Calculated properties

Compound; System; Method; Remark; Reaction energy per added molecule (on going from 2.55 to 3.40 per nm², negative if favourable) [eV]
pristine (110) face of RuO2; ordered monolayer of the alcohol C8H18O (R-OH → RO* + H*, R = octyl, H* on a surface anion); optB88-vdW on rev-vdW-DF2 geometries; "not checked against measurements; r2SCAN+rVV10's magnetism here may be an artefact; a small difference, which magnifies errors; at one density or more, without spin, though the layer may be magnetic"; -2.0